Relaxed structures from a DFT study of interstitial Pt at the 90° Shockley partial in Si (Fd-3m)

They can include metastable forms and reference structures, such as a clean host or a free molecule. Learned potentials proposed many of the starting structures, and made any amorphous part.

The defect in the dipole's cell (PtSi576, charge -1, net moment 0.8 μB), relaxed in r2SCAN:
577
Lattice="18.8433 -18.9121 -0.0004 21.0148 18.9121 -0.0003 0 0 15.3992" pbc="T T T"
Si 16.458 -12.988 0.046
Si 23.085 -12.991 0.044
Si 18.672 -12.202 0.039
Si 25.257 -12.158 0.036
Si 11.935 -9.835 0.034
Si 14.173 -9.039 -0.001
Si 9.706 -5.785 0.047
Si 26.256 9.063 0
Si 28.494 9.866 0.033
Si 15.168 12.17 0.036
Si 21.756 12.213 0.039
Si 17.346 12.992 0.043
Si 23.971 13.002 0.048
Si 21.012 -16.15 0.101
Si 16.552 -15.35 0.086
Si 7.476 -6.65 0.052
Si 9.698 -3.369 0.068
Si 31.772 -2.896 0.107
Si 5.069 -2.745 0.109
Pt 31.585 1.441 0.142
Si 35.35 2.764 0.097
Si 8.653 2.898 0.128
Si 4.344 3.569 0.101
Si 30.729 5.884 0.058
Si 32.977 6.683 0.051
Si 17.248 15.34 0.099
Si 23.873 15.361 0.092
Si 19.419 16.164 0.1
Si 37.945 -0.388 0.192
Si 2.487 0.405 0.193
Si 4.743 -0.389 0.26
Si 35.684 0.407 0.257
Si 9.096 0.62 0.532
Si 31.2 -0.758 0.834
Si 11.366 0.627 1.424
Si 28.946 -0.662 1.529
Si 15.748 -0.398 1.69
Si 24.669 0.405 1.701
Si 26.346 -5.949 1.847
Si 26.381 -3.62 1.81
Si 13.149 -3.473 1.823
Si 19.894 -3.539 1.827
Si 28.583 -2.947 1.805
Si 15.447 -2.742 1.818
Si 22.127 -2.732 1.817
Si 22.41 -0.383 1.756
Si 18.007 0.395 1.754
Si 18.29 2.743 1.815
Si 24.963 2.75 1.82
Si 11.783 2.909 1.782
Si 27.258 3.493 1.818
Si 13.998 3.594 1.801
Si 20.522 3.551 1.827
Si 14.058 5.933 1.842
Si 21.939 -9.85 1.917
Si 15.298 -9.831 1.929
Si 28.52 -9.798 1.865
Si 17.527 -9.05 1.917
Si 24.133 -9.047 1.908
Si 30.736 -6.788 1.864
Si 17.557 -6.689 1.875
Si 24.144 -6.708 1.868
Si 13.084 -5.852 1.879
Si 19.787 -5.897 1.866
Si 20.636 5.909 1.866
Si 27.336 5.872 1.879
Si 16.264 6.702 1.864
Si 22.867 6.704 1.875
Si 9.689 6.798 1.86
Si 16.284 9.047 1.905
Si 22.902 9.066 1.917
Si 11.904 9.808 1.867
Si 18.481 9.851 1.917
Si 25.132 9.852 1.93
Si 17.696 -16.142 2.021
Si 19.893 -15.35 2.017
Si 13.105 -13.003 1.988
Si 19.786 -12.995 1.97
Si 15.328 -12.199 1.968
Si 21.982 -12.202 1.963
Si 10.814 -9.019 1.961
Si 10.828 -6.617 1.961
Si 32.916 -5.98 1.968
Si 6.32 -5.881 1.983
Si 32.851 -3.648 2.031
Si 6.248 -3.509 2.02
Si 34.992 -2.778 2.034
Si 8.469 -2.646 2.029
Si 5.443 2.77 2.036
Si 34.234 3.545 2.039
Si 7.572 3.661 2.04
Si 7.51 5.993 1.967
Si 29.587 6.655 1.976
Si 29.606 9.053 1.966
Si 18.444 12.204 1.964
Si 25.109 12.223 1.968
Si 20.641 13.004 1.97
Si 20.535 15.36 2.017
Si 22.733 16.154 2.025
Si 1.415 -0.398 2.11
Si 39.022 0.41 2.108
Si 34.632 -0.438 2.206
Si 5.811 0.423 2.209
Si 32.06 2.642 2.16
Si 8.091 -0.309 2.391
Si 32.378 0.287 2.529
Si 12.381 -0.304 3.418
Si 27.994 0.307 3.49
Si 25.715 -0.4 3.619
Si 14.673 0.405 3.589
Si 29.631 -3.754 3.747
Si 16.548 -3.541 3.749
Si 18.806 -2.751 3.748
Si 25.402 -2.747 3.73
Si 12.027 -2.645 3.74
Si 19.082 -0.402 3.686
Si 21.334 0.41 3.687
Si 15.004 2.747 3.718
Si 28.381 2.653 3.734
Si 21.61 2.76 3.747
Si 17.225 3.538 3.742
Si 10.779 3.758 3.733
Si 18.637 -9.841 3.848
Si 25.223 -9.827 3.838
Si 27.42 -9.053 3.794
Si 14.167 -9.048 3.849
Si 20.85 -9.049 3.838
Si 14.196 -6.668 3.808
Si 20.875 -6.691 3.797
Si 27.417 -6.734 3.777
Si 29.638 -6.058 3.779
Si 16.448 -5.903 3.795
Si 23.088 -5.888 3.788
Si 23.182 -3.532 3.75
Si 23.865 3.552 3.751
Si 17.33 5.894 3.784
Si 23.973 5.913 3.796
Si 10.784 6.062 3.772
Si 13.003 6.738 3.772
Si 19.544 6.699 3.796
Si 26.226 6.683 3.81
Si 13.004 9.058 3.793
Si 19.575 9.056 3.837
Si 15.201 9.833 3.835
Si 21.789 9.853 3.846
Si 16.461 -12.987 3.9
Si 23.084 -12.992 3.894
Si 18.674 -12.2 3.89
Si 25.257 -12.16 3.887
Si 11.928 -9.848 3.884
Si 7.475 -6.646 3.904
Si 9.707 -5.783 3.897
Si 9.699 -3.368 3.917
Si 30.708 3.382 3.927
Si 30.715 5.8 3.899
Si 32.947 6.666 3.903
Si 26.257 9.063 3.851
Si 28.492 9.872 3.888
Si 15.169 12.167 3.886
Si 21.756 12.213 3.889
Si 17.344 12.996 3.896
Si 23.971 13.001 3.898
Si 23.873 15.361 3.942
Si 21.011 -16.151 3.951
Si 16.579 -15.346 3.95
Si 31.761 -2.891 3.975
Si 5.069 -2.744 3.958
Si 37.954 -0.393 4.041
Si 2.486 0.404 4.042
Si 35.39 2.762 3.969
Si 8.653 2.898 3.977
Si 4.344 3.568 3.95
Si 17.244 15.346 3.953
Si 19.419 16.161 3.951
Si 4.744 -0.389 4.109
Si 35.7 0.4 4.099
Si 9.098 0.62 4.381
Si 31.316 -0.628 4.471
Si 29.043 -0.62 5.324
Si 11.366 0.628 5.273
Si 15.747 -0.398 5.539
Si 28.63 -2.906 5.649
Si 22.398 -0.387 5.613
Si 18.006 0.394 5.603
Si 24.654 0.407 5.562
Si 11.781 2.91 5.632
Si 28.521 -9.8 5.716
Si 30.736 -6.791 5.714
Si 17.553 -6.694 5.725
Si 24.156 -6.694 5.718
Si 13.084 -5.853 5.728
Si 19.783 -5.901 5.718
Si 26.362 -5.927 5.697
Si 26.416 -3.589 5.661
Si 13.149 -3.474 5.672
Si 19.888 -3.543 5.679
Si 15.447 -2.742 5.668
Si 22.12 -2.735 5.671
Si 18.289 2.742 5.664
Si 24.969 2.752 5.668
Si 27.268 3.486 5.671
Si 13.996 3.594 5.65
Si 20.524 3.55 5.675
Si 14.058 5.932 5.692
Si 20.636 5.908 5.715
Si 27.338 5.866 5.73
Si 16.264 6.701 5.713
Si 22.867 6.703 5.725
Si 9.69 6.797 5.71
Si 11.905 9.806 5.717
Si 13.091 -13.019 5.831
Si 19.789 -12.992 5.821
Si 15.317 -12.21 5.817
Si 21.986 -12.197 5.813
Si 15.291 -9.84 5.779
Si 21.945 -9.844 5.768
Si 17.522 -9.056 5.767
Si 10.813 -9.022 5.809
Si 24.14 -9.038 5.758
Si 10.827 -6.618 5.81
Si 32.916 -5.987 5.818
Si 6.319 -5.878 5.833
Si 7.511 5.992 5.817
Si 29.595 6.635 5.811
Si 16.285 9.044 5.755
Si 29.609 9.039 5.809
Si 22.901 9.066 5.766
Si 18.481 9.851 5.767
Si 25.132 9.852 5.779
Si 18.444 12.205 5.813
Si 25.109 12.222 5.817
Si 20.641 13.004 5.82
Si 17.711 -16.142 5.88
Si 19.904 -15.347 5.872
Si 32.849 -3.656 5.882
Si 6.248 -3.508 5.87
Si 34.98 -2.761 5.881
Si 8.47 -2.646 5.878
Si 31.953 2.657 5.879
Si 5.445 2.77 5.885
Si 34.179 3.52 5.866
Si 7.573 3.661 5.889
Si 20.536 15.359 5.867
Si 22.734 16.153 5.875
Si 1.419 -0.398 5.961
Si 34.625 -0.41 6.049
Si 39.026 0.409 5.958
Si 5.815 0.424 6.056
Si 8.094 -0.308 6.24
Si 32.346 0.325 6.283
Si 12.379 -0.305 7.269
Si 28.035 0.315 7.305
Si 14.672 0.404 7.439
Si 19.078 -0.4 7.537
Si 25.74 -0.396 7.458
Si 21.327 0.411 7.542
Si 27.422 -9.049 7.643
Si 20.878 -6.69 7.646
Si 27.421 -6.729 7.626
Si 29.641 -6.054 7.628
Si 16.447 -5.902 7.645
Si 23.091 -5.886 7.638
Si 29.643 -3.749 7.594
Si 16.547 -3.541 7.6
Si 23.19 -3.53 7.598
Si 18.804 -2.751 7.599
Si 25.411 -2.739 7.577
Si 12.026 -2.646 7.589
Si 15.002 2.747 7.566
Si 28.395 2.66 7.588
Si 21.608 2.76 7.597
Si 17.222 3.538 7.59
Si 23.867 3.552 7.597
Si 10.779 3.757 7.583
Si 17.329 5.894 7.634
Si 23.973 5.914 7.645
Si 10.784 6.062 7.623
Si 13.003 6.737 7.622
Si 19.544 6.698 7.644
Si 13.004 9.057 7.643
Si 16.457 -12.99 7.747
Si 23.088 -12.99 7.744
Si 18.672 -12.202 7.739
Si 25.26 -12.157 7.736
Si 11.929 -9.848 7.732
Si 18.636 -9.842 7.697
Si 25.226 -9.823 7.687
Si 14.166 -9.048 7.699
Si 20.85 -9.048 7.687
Si 14.195 -6.668 7.658
Si 9.706 -5.784 7.747
Si 30.716 5.799 7.747
Si 26.225 6.681 7.659
Si 32.948 6.665 7.75
Si 19.576 9.055 7.685
Si 26.257 9.061 7.699
Si 15.202 9.83 7.685
Si 21.789 9.852 7.695
Si 28.493 9.866 7.73
Si 15.171 12.162 7.735
Si 21.757 12.212 7.737
Si 17.343 13 7.742
Si 23.972 13.001 7.747
Si 21.022 -16.149 7.802
Si 16.558 -15.35 7.789
Si 7.476 -6.649 7.751
Si 9.698 -3.369 7.767
Si 31.771 -2.886 7.818
Si 5.071 -2.744 7.807
Si 35.359 2.756 7.804
Si 8.653 2.898 7.827
Si 30.726 3.383 7.761
Si 4.352 3.571 7.801
Si 17.241 15.354 7.795
Si 23.876 15.36 7.79
Si 19.419 16.161 7.798
Si 37.954 -0.392 7.888
Si 2.498 0.406 7.886
Si 35.694 0.4 7.949
Si 4.75 -0.388 7.957
Si 31.329 -0.61 8.241
Si 9.096 0.62 8.232
Si 11.365 0.627 9.123
Si 29.06 -0.614 9.156
Si 15.745 -0.398 9.39
Si 24.668 0.407 9.405
Si 26.365 -5.923 9.546
Si 26.424 -3.584 9.509
Si 13.147 -3.474 9.522
Si 19.893 -3.54 9.527
Si 28.639 -2.899 9.493
Si 15.444 -2.742 9.517
Si 22.127 -2.732 9.519
Si 22.409 -0.383 9.458
Si 18.003 0.395 9.454
Si 18.285 2.743 9.511
Si 24.965 2.752 9.517
Si 11.782 2.909 9.483
Si 27.266 3.486 9.517
Si 13.997 3.594 9.501
Si 20.515 3.552 9.521
Si 14.058 5.932 9.542
Si 15.292 -9.838 9.628
Si 21.946 -9.842 9.617
Si 28.521 -9.798 9.565
Si 17.523 -9.054 9.616
Si 24.142 -9.035 9.607
Si 30.737 -6.789 9.563
Si 17.555 -6.692 9.574
Si 24.159 -6.691 9.567
Si 13.082 -5.853 9.578
Si 19.786 -5.899 9.566
Si 20.634 5.91 9.565
Si 27.338 5.867 9.58
Si 16.264 6.701 9.564
Si 22.866 6.705 9.574
Si 9.69 6.798 9.56
Si 16.285 9.045 9.606
Si 22.901 9.067 9.615
Si 11.906 9.807 9.566
Si 18.482 9.85 9.614
Si 25.131 9.853 9.627
Si 17.709 -16.139 9.716
Si 19.903 -15.345 9.715
Si 13.091 -13.018 9.679
Si 19.791 -12.99 9.669
Si 15.318 -12.209 9.665
Si 21.988 -12.196 9.661
Si 10.813 -9.02 9.657
Si 10.827 -6.618 9.659
Si 32.918 -5.986 9.663
Si 6.32 -5.879 9.68
Si 32.859 -3.655 9.722
Si 6.248 -3.508 9.719
Si 34.988 -2.76 9.731
Si 8.469 -2.646 9.729
Si 31.954 2.652 9.71
Si 5.446 2.77 9.738
Si 34.179 3.521 9.715
Si 7.574 3.662 9.741
Si 7.511 5.993 9.668
Si 29.592 6.643 9.656
Si 29.608 9.044 9.656
Si 18.446 12.202 9.657
Si 25.109 12.223 9.666
Si 20.643 13.002 9.668
Si 20.54 15.357 9.712
Si 22.736 16.153 9.721
Si 1.431 -0.397 9.802
Si 39.047 0.415 9.792
Si 34.626 -0.411 9.899
Si 5.812 0.424 9.909
Si 8.091 -0.309 10.091
Si 32.338 0.315 10.084
Si 12.379 -0.304 11.119
Si 28.044 0.307 11.156
Si 25.748 -0.394 11.305
Si 14.671 0.405 11.29
Si 29.641 -3.752 11.442
Si 16.547 -3.54 11.448
Si 23.194 -3.527 11.447
Si 18.804 -2.75 11.447
Si 25.417 -2.737 11.426
Si 12.026 -2.645 11.439
Si 19.08 -0.402 11.385
Si 21.332 0.41 11.387
Si 15.003 2.747 11.418
Si 28.375 2.655 11.438
Si 21.597 2.761 11.44
Si 17.225 3.538 11.442
Si 23.847 3.553 11.437
Si 10.78 3.757 11.434
Si 18.639 -9.838 11.546
Si 25.224 -9.824 11.537
Si 27.421 -9.05 11.492
Si 14.168 -9.045 11.548
Si 20.853 -9.045 11.536
Si 14.196 -6.666 11.506
Si 20.88 -6.687 11.496
Si 27.42 -6.731 11.475
Si 29.639 -6.056 11.476
Si 16.448 -5.902 11.494
Si 23.094 -5.883 11.486
Si 17.33 5.894 11.484
Si 23.97 5.914 11.494
Si 10.784 6.062 11.473
Si 13.004 6.739 11.472
Si 19.543 6.699 11.494
Si 26.224 6.685 11.506
Si 13.004 9.06 11.493
Si 19.575 9.057 11.535
Si 26.256 9.065 11.547
Si 15.201 9.835 11.536
Si 21.789 9.853 11.546
Si 16.573 -15.342 11.632
Si 16.463 -12.983 11.594
Si 23.085 -12.991 11.594
Si 18.677 -12.197 11.587
Si 25.258 -12.158 11.586
Si 11.929 -9.844 11.58
Si 7.475 -6.646 11.599
Si 9.707 -5.784 11.596
Si 9.698 -3.369 11.617
Si 35.382 2.767 11.644
Si 30.703 3.4 11.569
Si 30.715 5.811 11.589
Si 32.949 6.672 11.597
Si 28.492 9.87 11.578
Si 15.17 12.169 11.586
Si 21.757 12.213 11.588
Si 17.348 12.992 11.587
Si 23.971 13.002 11.597
Si 17.254 15.34 11.636
Si 23.873 15.361 11.641
Si 19.427 16.159 11.643
Si 21.012 -16.15 11.65
Si 31.772 -2.897 11.652
Si 5.069 -2.745 11.658
Si 37.988 -0.391 11.716
Si 2.487 0.405 11.742
Si 8.654 2.898 11.678
Si 4.345 3.569 11.651
Si 4.744 -0.389 11.81
Si 35.751 0.413 11.763
Si 31.318 -0.625 12.048
Si 9.096 0.62 12.082
Si 29.073 -0.609 13.018
Si 11.365 0.627 12.974
Si 15.748 -0.397 13.239
Si 28.645 -2.896 13.344
Si 22.408 -0.387 13.308
Si 18.006 0.395 13.303
Si 24.668 0.402 13.251
Si 11.783 2.909 13.333
Si 27.211 3.493 13.341
Si 28.522 -9.797 13.415
Si 30.736 -6.784 13.414
Si 17.558 -6.686 13.424
Si 24.16 -6.691 13.416
Si 13.084 -5.852 13.427
Si 19.787 -5.897 13.416
Si 26.366 -5.921 13.395
Si 26.427 -3.582 13.358
Si 13.149 -3.473 13.372
Si 19.892 -3.54 13.376
Si 15.447 -2.741 13.367
Si 22.123 -2.733 13.366
Si 18.289 2.743 13.364
Si 32.005 2.73 13.45
Si 24.935 2.751 13.351
Si 13.997 3.594 13.351
Si 20.523 3.551 13.375
Si 14.058 5.933 13.392
Si 20.635 5.91 13.415
Si 27.333 5.871 13.428
Si 16.264 6.702 13.414
Si 22.866 6.704 13.425
Si 9.69 6.798 13.409
Si 11.906 9.811 13.416
Si 13.114 -12.986 13.523
Si 19.788 -12.992 13.519
Si 15.334 -12.189 13.514
Si 21.986 -12.197 13.512
Si 15.301 -9.824 13.477
Si 21.946 -9.842 13.467
Si 10.814 -9.02 13.507
Si 17.529 -9.046 13.466
Si 24.141 -9.035 13.457
Si 10.828 -6.617 13.509
Si 32.917 -5.974 13.516
Si 6.32 -5.881 13.531
Si 34.209 3.565 13.544
Si 7.511 5.993 13.517
Si 29.591 6.65 13.501
Si 16.284 9.046 13.456
Si 29.606 9.05 13.502
Si 22.901 9.066 13.466
Si 18.482 9.851 13.466
Si 25.132 9.853 13.478
Si 18.445 12.204 13.51
Si 25.109 12.223 13.517
Si 20.641 13.004 13.519
Si 17.7 -16.14 13.571
Si 19.896 -15.348 13.567
Si 32.86 -3.639 13.566
Si 6.247 -3.509 13.57
Si 35.008 -2.783 13.571
Si 8.469 -2.646 13.579
Si 5.443 2.77 13.586
Si 7.572 3.662 13.59
Si 20.536 15.36 13.566
Si 22.734 16.154 13.574
Si 1.415 -0.398 13.661
Si 34.738 -0.432 13.703
Si 32.537 0.359 13.695
Si 39.021 0.411 13.657
Si 5.811 0.424 13.759
Si 8.091 -0.309 13.941
Si 12.38 -0.305 14.969
Si 28.057 0.314 15.011
Si 14.673 0.404 15.139
Si 19.082 -0.399 15.234
Si 25.753 -0.397 15.153
Si 21.332 0.411 15.237
Si 28.319 2.685 15.247
Si 27.421 -9.051 15.341
Si 20.877 -6.69 15.345
Si 27.418 -6.732 15.325
Si 29.638 -6.053 15.328
Si 16.451 -5.898 15.344
Si 23.09 -5.887 15.336
Si 29.633 -3.748 15.3
Si 16.549 -3.538 15.299
Si 23.188 -3.53 15.294
Si 18.807 -2.749 15.297
Si 25.408 -2.74 15.273
Si 12.026 -2.646 15.289
Si 15.005 2.747 15.267
Si 21.606 2.76 15.298
Si 17.225 3.538 15.293
Si 30.568 3.535 15.297
Si 23.864 3.551 15.298
Si 10.779 3.758 15.283
Si 17.33 5.895 15.334
Si 23.972 5.913 15.344
Si 10.784 6.063 15.322
Si 13.003 6.739 15.321
Si 19.544 6.699 15.345
Si 13.003 9.059 15.343
Si 18.636 -9.841 15.396
Si 25.223 -9.825 15.386
Si 20.85 -9.049 15.386
Si 14.198 -6.662 15.357
Si 26.223 6.683 15.358
Si 19.575 9.057 15.386
Si 15.2 9.835 15.384
Si 21.789 9.853 15.396
